DFT results

pair of neutral Se and Re atoms in vacuum, classical trajectories on the repulsive branch of the lowest potential curve found, Se impinging on stationary Re, laboratory impact energy
functional: scalar-relativistic r2SCAN
remark: not checked against measurements
nuclear stopping cross section (at 142 eV): 284 eV Å²
nuclear stopping cross section (at 427 eV): 552 eV Å²
nuclear stopping cross section (at 1424 eV): 1040 eV Å²
nuclear stopping cross section (at 4272 eV): 1740 eV Å²